Formula & Space group & System & Theory & Remark & Lowest optical phonon at the zone centre (negative if imaginary) [cm⁻¹] \\
\hline
Zn$_{2}$SSe & P-4m2 & - & MACE-MPA-0 (machine-learned potential) & - & 78.08 \\
FePtNi & P3m1 & - & PET-OMat-S (machine-learned potential) & - & 85.28 \\
silicon carbide (SiC) & Pmma & - & GFN1-xTB (tight binding) & doubtful: it relaxed to a cell whose proportions differ from the given one's by over 8% & 165.8 \\
BST50 (BaSrTi$_{2}$O$_{6}$) & P4mm & +1.2% uniaxial strain along [100] & rigid-ion Morse (force field) & - & 115.8 \\
hafnium germanate (HfGeO$_{4}$) & C2/m & - & DFT (PBEsol) & - & 79.60 \\
Ca2TiSnO6 & P4/mmm & - & DFT (PBEsol) & - & -214.2 \\
Mg$_{2}$Zn$_{2}$SeTe$_{3}$ & Pmm2 & - & DFT (PBE) & - & 48.42 \\
B$_{4}$N$_{3}$P & Amm2 & - & PET-OMat-S (machine-learned potential) & - & 262.8 \\
CuPt-ordered GaAlAs2 & R3m & at 2 GPa & r2SCAN meta-GGA & - & 64.82 \\
InGa$_{5}$As$_{6}$ & P3m1 & - & GFN1-xTB (tight binding) & - & 23.46 \\
wurtzite mercury telluride & - & - & r2SCAN meta-GGA & - & 17.06 \\
Ca$_{2}$WReO$_{6}$ & Fm-3m & - & CHGNet 0.3.0 (machine-learned potential) & - & -224.8 \\
NiCuAl$_{2}$ & P4/mmm & - & DFT (PBE) & - & 137.9 \\
PbSrTi$_{2}$O$_{6}$ & Amm2 & - & MACE-MPA-0 (machine-learned potential) & - & 20.49 \\
WC-type zirconium monotelluride & - & +1.5% biaxial strain in the (0001) plane, other dimensions held & DFT (PBE) & - & 187.5 \\
Ga4InAlAs6 & #8 & - & MACE-MPA-0 (machine-learned potential) & - & 53.24 \\
HfTaCSi & R3m & - & PET-MAD-S 1.6 (machine-learned potential) & - & 114.0 \\
Al2LuYO6 & #51 & - & SevenNet-0 (machine-learned potential) & - & -125.5 \\
Be & P63/mmc & at 8 GPa & DFT (PBEsol) & - & 495.2 \\
SiGe & P-6m2 & -0.5% biaxial strain in the (10-10) plane & MACE-MPA-0 (machine-learned potential) & - & 92.48 \\
InAlSb$_{2}$ & P3m1 & +1.8% shear strain between [11-20] and [0001] & DFT (PBEsol) & - & 35.49 \\
Cs$_{2}$LiInI$_{6}$ & P4/mmm & - & MACE-MPA-0 (machine-learned potential) & doubtful: it relaxed to a cell whose proportions differ from the given one's by over 8% & -29.75 \\
HfTaN$_{2}$ & P-6m2 & +1.5% uniaxial strain along [0001], other dimensions held & DFT (PBEsol) & - & 111.3 \\
Al4TeSeS2 & P3m1 & - & PET-MAD-S 1.6+D3(BJ) (machine-learned potential) & - & 24.71 \\
CoZn$_{2}$Te$_{3}$ & Imm2 & - & MACE-MPA-0 (machine-learned potential) & - & 51.97 \\
Pb$_{2}$MgSe$_{2}$Te & P-3m1 & - & r2SCAN meta-GGA & - & 48.14 \\
Hg3Cd3STe5 & Pmmm & - & MACE-MPA-0 (machine-learned potential) & - & -42.03 \\
Pb$_{4}$SSe$_{3}$ & P4/mmm & -4.5% uniaxial strain along [001] & GFN1-xTB (tight binding) & - & -96.42 \\
TiWN & Cm & - & PET-OMAD-S (machine-learned potential) & - & 119.4 \\
Fe2CoPt3Ni2 & Pmm2 & - & EAM (force field) & - & 83.24 \\
hafnium oxide (HfO$_{2}$) & P4$_{2}$/nmc & +4.5% shear strain between [100] and [001] & PET-OMAD-S (machine-learned potential) & - & 91.95 \\
MgZnGeO$_{4}$ & I2$_{1}$2$_{1}$2$_{1}$ & - & rigid-ion Morse (force field) & - & 105.9 \\